* dissociative electron ionisation of an isolated RhH(PF3) molecule into Rh(PF3)⁺, atomic hydrogen and 2 outgoing electrons: r²SCAN-D4//ωB97X-D3(BJ) (remark: not checked against measurements) thermodynamic threshold (T = 0 K) 10.65 eV
* gas-phase negative ion formation via e⁻ + ZrH2Cl → ZrHCl + H⁻: B2GP-PLYP-D3(BJ)//ωB97X-D3(BJ) (remark: not checked against measurements; a structure keeps a stray imaginary mode) thermodynamic threshold (T = 0 K) 2.56 eV
* the gas-phase dissociative electron attachment e⁻ + AsOCl2 → AsOCl⁻ + Cl: CCSD(T)//ωB97X-D3(BJ) (remark: not checked against measurements) thermodynamic threshold (T = 0 K) -0.51 eV
* gas-phase dissociative electron attachment e⁻ + Ta(NtBu)Br2 → TaBr2 + NtBu⁻: B2GP-PLYP-D3(BJ)//ωB97X-D3(BJ) (remark: not checked against measurements; a ground state's spin is unsure) thermodynamic threshold (T = 0 K) 6.32 eV
* H⁺ fragment ion production via e⁻ + Si2H6 → Si2H5 + H⁺ + 2e⁻ in the gas phase: B2GP-PLYP-D3(BJ)//ωB97X-D3(BJ) (remark: not checked against measurements) thermodynamic threshold (T = 0 K) 17.27 eV
* gas-phase ion-pair formation e⁻ + Si(vinyl)F → SiF⁺ + C2H3⁻ + e⁻: r²SCAN-D4//ωB97X-D3(BJ) (remark: not checked against measurements) thermodynamic threshold (T = 0 K) 10.54 eV
* gas-phase dissociative ionization e⁻ + MoCl3(PMe3)2 → MoCl3(PMe3) + PMe3⁺ + 2 e⁻: PBE0-D3(BJ)//ωB97X-D3(BJ) (remark: not checked against measurements; a ground state's spin is unsure) thermodynamic threshold (T = 0 K) 9.17 eV
* gas-phase dissociative electron attachment e⁻ + Nb(NMe2)5 → Nb(NMe2)4 + NMe2⁻: r²SCAN-D4//ωB97X-D3(BJ) (remark: not checked against measurements) thermodynamic threshold (T = 0 K) 1.72 eV